First-principles data

compound & space group & case & theory & remark & result \\
\hline
Al4 Pt2 Ru1 & R-3m & uniaxial strain ε = -2% along [0001] & r2SCAN & without LO-TO splitting & top zone-centre optical mode 384 1/cm \\
HfZr3B4 & Cm & - & optB86b-vdW & doubtful: it includes the strain energy of another functional's geometry & E$_{form}$ -0.73 eV per atom \\
Al1 Ga1 In1 N3 & P3m1 & - & PET-OMAD-S (machine-learned potential) & - & Voigt–Reuss–Hill shear modulus 78.10 GPa; Hill Young's modulus E$_H$ 202.1 GPa; elastic constant C$_{11}$ 284.1 GPa; elastic constant C$_{12}$ 106.2 GPa; elastic constant C$_{13}$ 86.72 GPa; elastic constant C$_{33}$ 343.6 GPa \\
Ba2AlNbO6 & Fm-3m & - & r2SCAN+D3(BJ)-ATM & without LO-TO splitting & top zone-centre optical mode 768 1/cm \\
Cu1 Ni2 Zn1 & C2/m & - & AM05 & - & mean density of states in a window of roughly ±0.2 eV centred on E$_F$ 0.725 states/eV per atom; Fermi-surface average of v$_F$ 3.982 10⁵ m/s; maximum spin magnetic moment on a single atom 0.000 Bohr magnetons \\
ordered Hf$_{0.25}$Zr$_{0.75}$Zn & Im-3m & - & PBEsol+SOC & - & mean density of states in a window of roughly ±0.2 eV centred on E$_F$ 0.271 states/eV per atom \\
Ba1 Ga2 Ge1 In1 & Imm2 & - & r2SCAN+D3(BJ) & doubtful: it includes the strain energy of another functional's geometry & E$_{form}$ -0.44 eV per atom \\
zinc-blende BP & F-43m & under +3% shear between [110] and [001] & HSE06 & - & average nearest-neighbor distance 1.941 Å; shortest bond length from B to its first coordination sphere 1.941 Å; maximum distance from B to its first-shell neighbors 1.978 Å \\